C2H8BrN (space group #15) | r2SCAN+rVV10 | electron band mass: 1.10 m₀
Nb2Co2InSb (space group #122) | r2SCAN | electron band mass: 1.40 m₀